At the r2SCAN+U level, FeF3 [I4/mcm] shows a magnetic moment per atom of 0.00 μB/atom. At the r2SCAN meta-GGA level, Lu2SnC [P63/mmc] shows a magnetic moment per atom of 0.00 μB/atom. At the r2SCAN meta-GGA level, Mn2Cu2AsP [C222] shows a magnetic moment per atom of 0.00 μB/atom. At the r2SCAN+rVV10 level, tetragonal KBa2GdSe4 [I4/mmm] shows a magnetic moment per atom of 0.00 μB/atom. At the r2SCAN meta-GGA level, tetragonal Na2CdSnS4 [I-4] shows a magnetic moment per atom of 0.00 μB/atom. According to r2SCAN meta-GGA, hexagonal BaNi3As2 [P6/mmm] has a magnetic moment per atom of 0.00 μB/atom. At the r2SCAN meta-GGA level, trigonal Ba2TaIrSe6 [P-3m1] shows a magnetic moment per atom of 0.00 μB/atom. At the r2SCAN meta-GGA level, triclinic Sr2Ge5N8 [P1] shows a magnetic moment per atom of 0.00 μB/atom.